Computed values

With PET-MAD-S 1.6 (machine-learned potential), we obtain for the (11-20) surface of CaAlAs (space group P3m1) (7.9 Å film) an E_surf of 0.8 J/m^2.
Calculations on Mg2PBr(11-20) surface (space group R3m, no. 160) (4.2 Å thick film) with PET-OMAD-S (machine-learned potential) yield an E_surf of 0.4 J/m^2.
With PET-OMat-S (machine-learned potential), we obtain for the (100) surface of TiNbSi2 (space group Immm) (5.4 Å film) an E_surf of 1.9 J/m^2.
With SevenNet-0+D3(BJ) (machine-learned potential), we obtain for SnO2(0001) surface (space group P3121, no. 152) (10.4 Å thick film) an E_surf of 0.9 J/m^2.
Calculations on the (11-20) surface of AlBAs2 (space group R3m) (3.7 Å film) with DFT (PBE) yield an E_surf of 0.4 J/m^2.
With PET-OMat-S+D3(BJ) (machine-learned potential), we obtain for LiScS2(11-20) surface (space group R-3m, no. 166) (5.5 Å thick film) an E_surf of 1.3 J/m^2.
In the lab, Au (Fm-3m) shows a mean surface energy of 1.41 J/m² (at melting point, in vacuum, zero creep). Calculations on 4H-Au(0001) surface (space group P63/mmc, no. 194) (4.8 Å thick film) with RPBE (remark: doubtful: it includes the strain energy of another functional's geometry) yield an E_surf of 0.3 J/m^2.
Calculations on KTlI2(110) surface (space group P4/mmm, no. 123) (12.2 Å thick film) with PET-OMat-S (machine-learned potential) yield an E_surf of 0.1 J/m^2.
With PBE+D3(BJ), we obtain for the (110) surface of GaAlN2 (space group P4/mmm) (16.6 Å film) (remark: doubtful: it includes the strain energy of another functional's geometry) an E_surf of 1.7 J/m^2.
With DFT-LDA, we obtain for L10 NiCu(110) surface (6.9 Å thick film) an E_surf of 2.5 J/m^2.
Calculations on wurtzite CdS(10-10) surface (10.7 Å thick film) with PBE+D3(BJ) yield an E_surf of 0.5 J/m^2.
With optB86b-vdW, we obtain for Pb5S4Te(11-20) surface (space group R-3m, no. 166) (8.6 Å thick film) (remark: doubtful: it includes the strain energy of another functional's geometry) an E_surf of 0.5 J/m^2.